DFT results

When crystalline germanium (Fd-3m) with 3.4×10²⁰ cm⁻³ of antimony impurities occupying 0.781% of the lattice sites (periodic array of neutral dopants, at the undoped r2SCAN lattice, no spin-orbit coupling, conduction band edge taken at L) is calculated with DFT (r2SCAN) (remark: not checked against measurements), the Γ-valley energy relative to the conduction band minimum in the undoped host is -0.062 eV, the conduction valley shift (E_Γ − E_c)_doped − (E_Γ − E_c)_undoped is 0.011 eV, the position of the conduction band's Δ minimum (k = 0.81 ΓX) with respect to E_c before doping is 0.346 eV and the doping-induced shift of the conduction band valley at 0.81 of the way from Γ to X relative to the band edge is -0.009 eV.

When CO2 adsorbed on W(110) is calculated with RPBE//rev-vdW-DF2 (remark: the same calculation in rev-vdW-DF2 missed its lab check on binding energies), the ΔG_ads (harmonic approximation, 200 °C, 10 Pa) is 0.48 eV, the ΔG_ads (harmonic approximation, 300 °C, 10 Pa) is 0.73 eV and the ΔG_ads (harmonic approximation, 400 °C, 10 Pa) is 0.98 eV.

When P on Ge's site in alpha-GeSe (Pnma) is calculated with hybrid DFT (HSE06) (remark: this method missed its lab check), the upper limit of the stable charge-state range is 1 e and the lower end of the stable charge-state range is -1 e.

When the gas-phase reaction B(NEt2)3 → B(NHEt)(NEt2)2 + C2H4 is calculated with transition-state theory on r2SCAN-D4//PBE0-D3(BJ) (remark: not checked against measurements), the log10 of the HPL rate constant k∞ in s⁻¹ at 200 °C is -18.2, the log10 of the HPL rate constant k∞ in s⁻¹ at 300 °C is -12.6 and the log10 of the HPL rate constant k∞ in s⁻¹ at 400 °C is -8.6.